1. C4H12Br4FeP (F-43m, no. 216), under 1.5 GPa pressure: r2SCAN+D3(BJ) volume 13.4 Å³ per atom
2. CrMnAl (I4mm): DFT (r2SCAN) bulk modulus 217 GPa
3. lithium molybdenum fluoride Li2MoF6 (P312, no. 149), (0001) biaxial strain, ε = -0.5%: hybrid DFT (HSE06) magnetic moment 0.22 μB per atom
4. tantalum niobium vanadium carbide TaNbV2C3 (R3m, no. 160): hybrid DFT (HSE06) volume 10.9 Å³ per atom
5. S2Te2Y3 (C2/m, no. 12): DFT (PBEsol) density 4.855 g/cm³, mean distance to the nearest neighbour 2.788 Å, lattice constant a 14.72 Å, lattice constant b 4.133 Å, lattice constant c 6.988 Å, β of the conventional cell 109.5 °
6. ordered Hf0.75Ti0.25O2 (R-3m, no. 166): PET-OMat-S (machine-learned potential) volume 10.5 Å³ per atom
7. ordered Cs1.5Na1.5As (P3m1, no. 156): DFT (PBEsol) formation energy -0.33 eV per atom
8. Fe-Pd-Co compound Fe3Pd3Co2 (Pmmm, no. 47): TPSS density of states within about 0.2 eV of the Fermi level 0.755 states/eV per atom, spin polarisation near the Fermi level -63.71 %, largest spin moment on one atom 3.016 μB
9. ordered Sc0.5Ga0.25Al0.25N (P4mm, no. 99): HLE17 hole mass (harmonic mean over directions) 0.414 m_e
10. Ga2Mg2O2Se3 (P-3m1, no. 164): HSE06+D3(BJ) electron effective mass 0.22 electron masses
11. Ge3Se5Sn3Te (P4mm, no. 99), (001) biaxial strain, ε = +1.6%: DFT (r2SCAN) theoretical band gap 0.42 eV
12. BrO6RhSr (P312, no. 149): DFT (PBEsol) hole mass (harmonic mean over directions) 1.349 m_e, shear modulus (Hill average) 48.31 GPa, Young's modulus (Hill average) 124.9 GPa, elastic constant C11 217.1 GPa, elastic constant C12 98.88 GPa
13. Sc-Ag-Zn compound Sc5Ag4Zn (P4/mmm, no. 123): HSEsol theoretical band gap 0.00 eV
14. Cl6Li2Te (P-31m, no. 162): PBEsol+D3(BJ) volume 21.3 Å³ per atom
15. Zr-Cr-Mn-Co compound Zr2CrMnCo2 (Cmcm, no. 63): PBEsol+DMFT largest lasting moment of a d shell in the paramagnet 1.078 μB, largest instantaneous moment of a d shell 2.268 μB, mass enhancement of the quasiparticles 1.664
16. ZrNi4Au4 (I4/mmm): DFT (PBEsol) volume 14.5 Å³ per atom